interstitial H near the interfaces of the HfO2/SiO2 stack on Si(001) (a-HfO2, 2.0 Å from interface 3 = 2nd SiO2/HfO2 interface, bonds to 1 O (charge +1) or 2 Hf (charge -1)) was studied in HSE06 (remark: one site in one model; its depth differs with its charge; this method missed its lab check; includes rebonding), where its mass-weighted displacement ΔQ between the charge states (+1/-1) equals 13.1 amu^½ Å.